Simulation summary

Calculations on a Ga atom (bonded to 4 O; 2.78 Å from the defect) at an O vacancy holding one H (charge -1; as H on metal; the missing O was bonded to 2 In and 2 Zn; nearest metals In at 1.7 Å, Zn at 1.8 Å, In at 2.1 Å, Zn at 2.3 Å and Ga at 3.4 Å) in reduced-density amorphous InGaZnO4 (ρ = 5.24 g cm⁻³) with LAK on r2SCAN geometries (remark: such values missed their lab check; a learned potential made the glass; it may ionize in a larger cell; metals trap two of the electrons, and in HSE06 such forms are almost never as stable as charge +1) yield a ⁷¹Ga quadrupolar coupling constant C_Q of 25.7 MHz.